Crystal	Space group	Case	Functional	Remark	Formation energy with Fermi level in mid gap [eV]
La2Hf2O7 pyrochlore	-	substitutional Mg on the La site (Mg_La), growth conditions giving the lowest defect formation energy	r2SCAN with HSE06 band edges	-	0.07
monoclinic ordered MgSiAs1.5P0.5	C2	substitutional O on the As site (O_As), Wyck. 2a, frac. coords. 0 0.7 0, most defect-favoring growth limit	r2SCAN with HSE06 band edges	-	2.48
hexagonal CaP	P-62m	substitutional Si on the P site (Si_P), Wyckoff site 2e at 0, 0, 0.3, growth conditions giving the lowest defect formation energy	r2SCAN with HSE06 band edges	-	2.15
columbite-type ZnV2O6	-	substitutional Ni on the Zn site (Ni_Zn), growth conditions giving the lowest defect formation energy	r2SCAN with HSE06 band edges	-	-0.02
Li2MgSi	P-43m	interstitial H, in the growth that favours it most	r2SCAN with HSE06 band edges	-	1.31
orthorhombic KNa2YSi6O15	Imma	K-site vacancy (V_K), growth conditions giving the lowest defect formation energy	r2SCAN with HSE06 band edges	further charges may be stable	0.17
two-layer pseudowollastonite (CaSiO3)	C2/c	La on Ca's site, site 8f at 0.09 0.24 0.5, in the growth that favours it most	r2SCAN with HSE06 band edges	further charges may be stable	-0.82
SrAgAsO4	Cmcm	Ag vacancy, in equilibrium with the phases into which the crystal would decompose	r2SCAN with HSE06 band edges	further charges may be stable	0.30
Cd5SeS4	R3m	F on S's site, site 3a at 0 0 0.25, in the growth that favours it most	r2SCAN+rVV10 with HSE06 band edges	further charges may be stable	0.63
monoclinic KBaYSi2O7	P2_1/c	substitutional Pr on the Y site (Pr_Y), growth conditions giving the lowest defect formation energy	r2SCAN with HSE06 band edges	-	0.18
trigonal Ba3CdTa2O9	P-3m1	Cd-on-Ba antisite defect (Cd_Ba), Wyck. 1a, frac. coords. 0 0 0, most defect-favoring growth limit	r2SCAN with HSE06 band edges	-	0.99
Gd2S3-type Y2O3	Pnma	interstitial O, in the growth that favours it most	r2SCAN with HSE06 band edges	further charges may be stable	1.65
CuIn2PS2	I-4m2	Ho on In's site, in the growth that favours it most	r2SCAN with HSE06 band edges	-	1.44
chalcopyrite CuInTe2	-	substitutional Mg on the Cu site (Mg_Cu), growth conditions giving the lowest defect formation energy	r2SCAN+rVV10 with HSE06 band edges	further charges may be stable	0.46
VO(PO4)	P4/n	O vacancy, site 2c at 0.25 0.25 0.75, in the growth that favours it most	r2SCAN+rVV10 with HSE06 band edges	further charges may be stable	-0.19
metacinnabar (HgS)	-	substitutional O on the S site (O_S), growth conditions giving the lowest defect formation energy	r2SCAN+rVV10 with HSE06 band edges	-	1.48